Compound & Symmetry & Case & Functional & Remark & ω$_{max}$(Γ) [cm⁻¹] \\
\hline
orthorhombic Ba$_2$TiPbO$_6$ & Amm2 & - & SevenNet-l3i5 (machine-learned potential) & without LO-TO splitting & 658 \\
monoclinic Pb$_2$Bi$_2$O$_5$ & P2$_1$/c & - & MACE-MPA-0 (machine-learned potential) & without LO-TO splitting & 524 \\
tetragonal HfZrN$_2$ & P4/mmm & at a pressure of 3 GPa & PBE & without LO-TO splitting & 522 \\
cubic Sc$_3$InN$_4$ & Pm$\bar{3}$m & (001)-plane biaxial strain: -0.8% & PBE & without LO-TO splitting & 534 \\
monoclinic Sr$_3$Nb$_2$S$_7$ & C2/m & - & PET-OMat-S (machine-learned potential) & without LO-TO splitting & 388 \\
cubic osmium monosilicide (OsSi) & Pm$\bar{3}$m & applied [110]–[001] shear of +4.5% & PBEsol & without LO-TO splitting & 304 \\
cubic La$_2$NiMnS$_6$ & Fm$\bar{3}$m & - & MACE-MPA-0 (machine-learned potential) & without LO-TO splitting & 356 \\
tetragonal AlSr$_2$VO$_6$ & P4/mmm & - & PET-MAD-S 1.6 (machine-learned potential) & without LO-TO splitting & 707 \\
cubic perovskite rubidium calcium fluoride & - & - & LDA+U & without LO-TO splitting & 457 \\
thallium indium disulfide-II & R$\bar{3}$m & applied [0001]–[11$\bar{2}$0] shear of +2.25% & PBEsol & without LO-TO splitting & 270 \\
Ga6As & R-3m & - & PBE & without LO-TO splitting & 270 \\
ZrC & P63/mmc & at 15 GPa & r2SCAN & without LO-TO splitting & 669 \\